Computed values

With DFT-r2SCAN, we obtain for an O atom (bonded to 1 Ga and 3 Zn; 3.65 Å from the defect) at an O vacancy holding one H (charge +1; as H on metal; the missing O was bonded to 1 Ga and 2 Zn; nearest metals Zn at 1.8 Å, Ga at 1.8 Å, Ga at 2.8 Å, Zn at 2.9 Å and Zn at 3.4 Å) in amorphous In-Ga-Zn oxide (In:Ga:Zn = 1:3:6) (remark: not checked against measurements; a learned potential made the glass; without the cell's charged background, about 0.2 eV higher per unit of positive charge; with the core hole its sign may differ) an O 1s binding energy shift without final-state effects, relative to the O average in the defect-free film of 0.49 eV and a defect-induced initial-state shift in the O 1s binding energy of the same atom of 0.04 eV.
With DFT-r2SCAN, we obtain for an O atom (bonded to 2 In and 2 Zn; 3.74 Å from the defect) at an O vacancy holding one H (charge -1; as H on metal; the missing O was bonded to 3 In; nearest metals In at 1.7 Å, In at 2.3 Å, In at 2.5 Å, In at 3.0 Å and In at 3.0 Å) in amorphous oxide of In and Zn in the atomic ratio 2:1 (remark: not checked against measurements; a learned potential made the glass; the structure isn't a minimum in HSE06; it may ionize in a larger cell; metals trap two of the electrons, and in HSE06 such forms are almost never as stable as charge +1; without the cell's charged background, about 0.2 eV higher per unit of positive charge; with the core hole its sign may differ) an O 1s binding energy shift without final-state effects, relative to the O average in the defect-free film of 0.09 eV and a defect-induced initial-state shift in the O 1s binding energy of the same atom of -0.08 eV.